Calculated properties

PBEsol gives Mo_3/H:Si(100)-(2×1), each dimer atom singly H-capped (lowest-energy motif found, surface reactions not excluded) (remark: the same calculation in r2SCAN+rVV10 missed its lab check; an atom lies within the surface; includes the cost of raising sunken adatoms to the surface; it reacts with the surface, and a lower structure may well be missing) an island binding energy per atom with respect to well-separated adatoms (> 0 if bound) of 1.12 eV. RPBE gives a 5-atom W cluster on TiN(111), with a full layer of O in the places of the next N (lowest form found, unreacted with the surface) (remark: the same calculation in r2SCAN+rVV10 missed its lab check; an idealized termination) an island binding energy per atom with respect to well-separated adatoms (> 0 if bound) of 1.28 eV, an E_detach (one atom to an isolated adatom) of 2.39 eV, an energy per atom relative to the bulk metal of 2.85 eV and an average binding energy per atom of the supported cluster, free-atom reference (positive = bound) of 4.81 eV. r2SCAN+rVV10 predicts that an Ag_3 cluster adsorbed on the α-cristobalite SiO2(101) surface at a coverage of 4.9 single silanols/nm² (most stable structure located, not reacted with the substrate) (remark: this method missed its lab check) has an island binding energy per atom with respect to well-separated adatoms (> 0 if bound) of 0.95 eV, an E_detach (one atom to an isolated adatom) of 0.95 eV, an energy per atom relative to the bulk metal of 1.81 eV and an average binding energy per atom of the supported cluster, free-atom reference (positive = bound) of 1.36 eV.